hydroxylated m-HfO<sub>2</sub>(-111) slab with 2.3 singly coordinated and 2.3 bridge-bonded OH groups per nm² of surface, C atom (in C7H11NZr; bonded to H, 2 C and Zr; one of 5 alike) of the adsorbed product of the step O-H* + O-Zr(C5H5)(NMe2)2* → (O)2Zr(C5H5)(NMe2)* + HNMe2 (earlier: ZrCp(NMe2)3 binds at O-H and loses NMe2 as HNMe2), surface coverage 0.76 nm⁻² | HSE06 ΔSCF on r²SCAN+rVV10 geometries (remark: its lab check passed, but had no case like this; the product may have lower forms) | C 1s binding energy (referenced to the vacuum level of the adsorbate-free surface, calibrated to one measured line): 289.49 eV
α-cristobalite SiO<sub>2</sub> (101) with silanol number α<sub>OH</sub> = 4.9 nm⁻² (single silanols), C atom (bonded to 3 C and Sc; one of 2 alike) of intact adsorbed Sc(MeCp)3, surface coverage 0.61 nm⁻² | HSE06 ΔSCF on r²SCAN+rVV10 geometries (remark: its lab check passed, but had no case like this; partly dissociated, with a bond stretched by over 18%) | C 1s binding energy (referenced to the vacuum level of the adsorbate-free surface, calibrated to one measured line): 289.46 eV
adsorbate-free Cu(100), C atom (in C5O5W; bonded to O and W) of reacted W(CO)6 (split into C5O5W (on Cu) and CO (on Cu)), surface coverage 0.99 nm⁻² | RPBE ΔSCF on r²SCAN+rVV10 geometries (remark: its lab check passed, but had no case like this; other products may be lower; a charge-transfer final state, so the main line may lie higher) | binding energy of the C 1s photoemission line (zero at the Fermi level, calibrated using one measured line): 285.94 eV
OH-terminated m-ZrO<sub>2</sub>(-111) (4.5 bridging OH nm⁻²), C atom (bonded to H and 2 N) of intact adsorbed imidazole, surface coverage 0.75 nm⁻² | PBEsol ΔSCF on r²SCAN+rVV10 geometries (remark: its lab check passed, but had no case like this) | C 1s binding energy (referenced to the vacuum level of the adsorbate-free surface, calibrated to one measured line): 291.50 eV